PBEsol on rescaled r2SCAN geometries gives a freestanding (001) thin film (t = 1.28 nm) of orthorhombic RhSi (rhodium silicide) in Pnma, orthorhombic (16 atomic layers, both faces Si-terminated and cut 0.93 Å above the next Rh layer) (remark: not checked against measurements) an excess energy over the bulk crystal (0 K) of 0.316 eV/atom and an excess energy per nominal surface area (0 K) of 2.38 J/m².

r²SCAN predicts that a freestanding (101) thin film (t = 0.83 nm) of tetragonal Al$_{3}$Zr (zirconium trialuminide) in I4/mmm, tetragonal (D023 structure, 17 atomic layers, both faces Al-terminated and cut 0.49 Å above the next Al layer) (remark: not checked against measurements) has an excess energy over the bulk crystal (0 K, surplus atoms referred to Al metal) of 0.497 eV/atom and an excess energy per nominal surface area (0 K, surplus atoms referred to Al metal) of 1.92 J/m².

r²SCAN gives a free-standing 0.64 nm diameter [100] nanowire of PdSi in Pnma (12 atoms per repeat, as Pd6Si6) (remark: not checked against measurements) an excess energy over the bulk crystal (0 K) of 0.825 eV/atom and an excess energy per nominal surface area (0 K) of 1.42 J/m².

RPBE on rescaled r2SCAN geometries gives a free-standing 0.76 nm diameter [100] nanowire of HfN in Fm-3m (18 atoms per repeat, as Hf9N9) (remark: not checked against measurements) an excess energy over the bulk crystal (0 K) of 0.640 eV/atom and an excess energy per nominal surface area (0 K) of 1.67 J/m².

r²SCAN predicts that a free-standing 0.4 nm thick (11-20) film of Ni2Al3 in P-3m1 (2 atomic layers) (remark: not checked against measurements) has an excess energy over the bulk crystal (0 K) of 0.790 eV/atom and an excess energy per nominal surface area (0 K) of 1.88 J/m².

PBEsol on rescaled r2SCAN geometries predicts that a freestanding 0.65-nm-diameter nanowire oriented along the [0001] direction of hexagonal Re (rhenium) in P6$_{3}$/mmc, hexagonal (10 atoms per repeat) (remark: not checked against measurements) has an excess energy over the bulk crystal (0 K) of 2.063 eV/atom and an excess energy per nominal surface area (0 K) of 3.66 J/m².

r²SCAN predicts that a freestanding 0.47-nm-diameter nanowire oriented along the [2-1-10] direction of hexagonal Ti (titanium) in P6$_{3}$/mmc, hexagonal (3 atoms per repeat) (remark: not checked against measurements; magnetic here, unlike the bulk, perhaps spuriously) has an excess energy over the bulk crystal (0 K) of 2.045 eV/atom and an excess energy per nominal surface area (0 K) of 2.25 J/m².

r²SCAN predicts that a freestanding 1.35-nm-diameter nanowire oriented along the [010] direction of orthorhombic PtSi (platinum silicide) in Pnma, orthorhombic (34 atoms per repeat, as Pt17Si17) (remark: not checked against measurements) has an excess energy over the bulk crystal (0 K) of 0.482 eV/atom and an excess energy per nominal surface area (0 K) of 1.72 J/m².

PBEsol on rescaled r2SCAN geometries predicts that a freestanding 0.47-nm-diameter nanowire oriented along the [100] direction of tetragonal Os-Al compound Os$_{2}$Al$_{3}$ in I4/mmm, tetragonal (4 atoms per repeat, as Al2Os2) (remark: not checked against measurements; the relaxation wasn't fully converged) has an excess energy over the bulk crystal (0 K, surplus atoms referred to Os metal) of 2.282 eV/atom and an excess energy per nominal surface area (0 K, surplus atoms referred to Os metal) of 3.17 J/m².

PBEsol on rescaled r2SCAN geometries predicts that a freestanding 1.14-nm-diameter nanowire oriented along the [110] direction of cubic PtAl$_{2}$ (platinum dialuminide) in Fm-3m, cubic (25 atoms per repeat, as Al16Pt9) (remark: not checked against measurements) has an excess energy over the bulk crystal (0 K, surplus atoms referred to Pt metal) of 0.509 eV/atom and an excess energy per nominal surface area (0 K, surplus atoms referred to Pt metal) of 1.36 J/m².

RPBE on rescaled r2SCAN geometries predicts that a freestanding (111) thin film (t = 3.03 nm) of cubic Os-Al compound OsAl in Pm-3m, cubic (35 atomic layers, both faces Al-terminated) (remark: not checked against measurements) has an excess energy over the bulk crystal (0 K, surplus atoms referred to Al metal) of 0.107 eV/atom and an excess energy per nominal surface area (0 K, surplus atoms referred to Al metal) of 1.88 J/m².